formula  symmetry  system  experiment  method  result
K4O5W  I4, No. 79  +2% biaxial strain in the (110) plane  -  HSE  lattice constant c 5.689 Å; density 3.776 g/cm³; mean distance to the nearest neighbour 2.158 Å; shortest distance from W to its first shell of neighbours 1.797 Å; longest distance from W to its first shell of neighbours 1.910 Å
Al2CuNiRu2  P4mm, No. 99  -0.5% uniaxial strain along [100]  -  r²SCAN  lattice constant c 17.28 Å; density 8.333 g/cm³; mean distance to the nearest neighbour 2.525 Å; shortest distance from Ni to its first shell of neighbours 2.464 Å; longest distance from Ni to its first shell of neighbours 2.965 Å; mean transverse strain 0.190 %
NiAs-type MgTe  P63/mmc  -0.5% uniaxial strain along [1-100]  unstrained MgTe (hexagonal, P63mc): density 3.86 g/cm³  HSE  lattice constant c 6.836 Å; density 4.854 g/cm³; mean distance to the nearest neighbour 2.956 Å; shortest distance from Mg to its first shell of neighbours 2.956 Å; longest distance from Mg to its first shell of neighbours 2.965 Å; mean transverse strain 0.146 %
BaSr2Ca3  P4/mmm  +1% biaxial strain in the (100) plane  -  r²SCAN  lattice constant c 13.70 Å; density 2.340 g/cm³; mean distance to the nearest neighbour 4.028 Å; shortest distance from Sr to its first shell of neighbours 4.003 Å; longest distance from Sr to its first shell of neighbours 4.804 Å; strain normal to the (100) plane -1.901 %